First-principles data

Q: What does PBEsol give for Cl3 H1 Rb4 in No. 123 ((100)-plane biaxial strain: -0.5%)?
A: The static dielectric constant is 8.9.

Q: What does PBEsol give for Al2O3 in R-3 (-1% uniaxial strain along [0001])?
A: The static dielectric constant is 9.3.
In the lab, unstrained Al2O3 (phase not stated) shows a static permittivity of 9.6 (ceramic, 298 K).

Task: estimate the PBE+D3(BJ) result for Mo1 S2 Se2 W1 in No. 187 ((0001)-plane biaxial strain: +0.5%) (remark: doubtful).
Answer: static dielectric constant 13.3

Q: What does PBEsol give for Al3NO3 in R-3m (-1% uniaxial strain along [0001])?
A: The static dielectric constant is 10.2.

Task: estimate the r2SCAN result for ordered Ge<sub>0.125</sub>Si<sub>0.875</sub>C in No. 6 (with the lattice vectors of SnSi<sub>7</sub>C<sub>8</sub>).
Answer: static dielectric constant 10.3

Q: What does PBE give for ordered Ge<sub>0.75</sub>Si<sub>0.25</sub>O<sub>2</sub> in No. 65 ((100)-plane biaxial strain: +1%)?
A: The static dielectric constant is 15.5.

Task: estimate the PBEsol result for C2 Si1 Ti1 in No. 186 (remark: doubtful).
Answer: static dielectric constant 24.4

Task: estimate the PBEsol result for ordered Sc<sub>0.5</sub>Al<sub>0.5</sub>N in No. 156 (with the lattice vectors of ScGaN<sub>2</sub>).
Answer: static dielectric constant 12.2

Q: What does PBEsol give for O2 Si1 in No. 141 ((100)-plane biaxial strain: +1.5%)?
A: The static dielectric constant is 9.4.
In the lab, unstrained O2 Si1 (amorphous, fused quartz) shows a static permittivity of 3.9 (at 1 MHz).

Task: estimate the PBEsol result for cubic HgF<sub>2</sub> (under an applied pressure of 5 GPa) (remark: doubtful).
Answer: static dielectric constant 9.4

Task: estimate the PBEsol result for CaZrO3 in P4mm (on the lattice of PbZrO3).
Answer: static dielectric constant 83.5
Measurements on unstrained CaZrO3 (perovskite, Pnma) find a static permittivity of 28 (ceramic, approximate).

Task: estimate the PBEsol result for Ba1 Cu1 F1 S1 in No. 129 (with the lattice vectors of BaCuSeF).
Answer: static dielectric constant 19.8